Simulation summary

| formula | space group | case | method | result | expt. |
|---|---|---|---|---|---|
| lanthanum yttrium oxide | P3m1 | - | HSE06@PBE | calculated smallest direct gap 6.275 eV | - |
| Zn₂MnLa | P4/mmm | - | DFT (r2SCAN) | calculated band gap 0.0 eV | - |
| MgAu₄Ge | P6̄m2 | - | WC | density of states within about 0.2 eV of the Fermi level 0.357 states/eV per atom | - |
| SnTiPb₂O₆ | Fm3̄m | - | MACE-MPA-0+D3(BJ) (machine-learned potential) | lowest optical phonon at the zone centre (negative if imaginary) -147.3 cm⁻¹ | - |
| TaW₃S₇Se | P3m1 | - | PBE+rVV10L | calculated band gap 0.0 eV | - |
| ordered Mo₀.₅W₀.₅S₂ | P6̄m2 | - | MACE-MPA-0+D3(BJ) (machine-learned potential) | volume 18 Å³/atom | - |
| zirconia | Pbcn | - | DFT (PBEsol) | lowest optical phonon at the zone centre (negative if imaginary) 89.82 cm⁻¹; mean electronic relative permittivity 5.174; long-wavelength refractive index (mean over directions) 2.275 | ZrO2 (phase not stated): electronic permittivity = 4.84, refractive index = 2.15 (visible) |
| Co₄MoTi | F4̄3m | +1.5% strain along the [111] axis, no transverse cell relaxation | DFT (PBEsol) | density of states within about 0.2 eV of the Fermi level 1.777 states/eV per atom; energy relative to the unstrained cell 3.237 meV/atom; uniaxial stress, positive in tension 6.546 GPa | - |